VAu (P4/nmm), at 16 gigapascals; PBEsol+DMFT; largest lasting moment of a d shell in the paramagnet: 0.589 μB; largest instantaneous moment of a d shell: 1.985 μB; mass enhancement of the quasiparticles: 1.575
IrRhIn2 (P4/mmm); PBEsol+DMFT; largest lasting moment of a d shell in the paramagnet: 0.082 μB; largest instantaneous moment of a d shell: 1.123 μB; mass enhancement of the quasiparticles: 1.080
Pt2Co4AlGa5 (I4/mmm); PBEsol+DMFT; largest lasting moment of a d shell in the paramagnet: 0.099 μB; largest instantaneous moment of a d shell: 1.350 μB; mass enhancement of the quasiparticles: 1.282
BaSrCaRuO6 (I-4); PBEsol+DMFT; largest lasting moment of a d shell in the paramagnet: 1.406 μB; largest instantaneous moment of a d shell: 2.088 μB; mass enhancement of the quasiparticles: 2.212
TiNBr (R-3m); PBEsol+DMFT; largest lasting moment of a d shell in the paramagnet: 0.000 μB; largest instantaneous moment of a d shell: 1.315 μB
LaRhPt (Imma); PBEsol+DMFT; largest lasting moment of a d shell in the paramagnet: 0.067 μB; largest instantaneous moment of a d shell: 1.231 μB; mass enhancement of the quasiparticles: 1.067
Ti2InN (P6_3/mmc); PBEsol+DMFT; largest lasting moment of a d shell in the paramagnet: 0.135 μB; largest instantaneous moment of a d shell: 1.562 μB; mass enhancement of the quasiparticles: 1.212
C49 TiSi2, -1% isotropic strain within the (100) plane; PBEsol+DMFT; largest lasting moment of a d shell in the paramagnet: 0.043 μB; largest instantaneous moment of a d shell: 1.634 μB; mass enhancement of the quasiparticles: 1.095
Sc4Fe3Ru (Im-3m); PBEsol+DMFT; largest lasting moment of a d shell in the paramagnet: 0.887 μB; largest instantaneous moment of a d shell: 1.887 μB; mass enhancement of the quasiparticles: 1.773
Mn3Pd (Pm-3m); PBEsol+DMFT; largest lasting moment of a d shell in the paramagnet: 1.763 μB; largest instantaneous moment of a d shell: 2.643 μB; mass enhancement of the quasiparticles: 3.848
Be4ZrTi (Immm), -1% isotropic strain within the (001) plane; PBEsol+DMFT; largest lasting moment of a d shell in the paramagnet: 0.175 μB; largest instantaneous moment of a d shell: 1.717 μB; mass enhancement of the quasiparticles: 1.095
Sr2CuZnO4 (P4/mmm), -1% isotropic strain within the (001) plane; PBEsol+DMFT; largest lasting moment of a d shell in the paramagnet: 0.313 μB; largest instantaneous moment of a d shell: 0.823 μB; mass enhancement of the quasiparticles: 2.731
MnAlSn (Pnma); PBEsol+DMFT; largest lasting moment of a d shell in the paramagnet: 0.522 μB; largest instantaneous moment of a d shell: 1.964 μB
PdTeSe4 (C2/m); PBEsol+DMFT; largest lasting moment of a d shell in the paramagnet: 0.043 μB; largest instantaneous moment of a d shell: 0.958 μB; mass enhancement of the quasiparticles: 1.023
SrFeRhP2 (I-4m2); PBEsol+DMFT; largest lasting moment of a d shell in the paramagnet: 0.198 μB; largest instantaneous moment of a d shell: 1.738 μB; mass enhancement of the quasiparticles: 1.213
BaMnSO (P21/m), +2% biaxial strain in the (010) plane; PBEsol+DMFT; largest lasting moment of a d shell in the paramagnet: 4.749 μB; largest instantaneous moment of a d shell: 4.776 μB